| crystal | space group | functional | ε∞ (r2SCAN) |
|---|---|---|---|
| PbC2NH8I2Br | P1 | r²SCAN | 4.44 |
| Cs3AuSi4 | Pmmn | r²SCAN | 7.70 |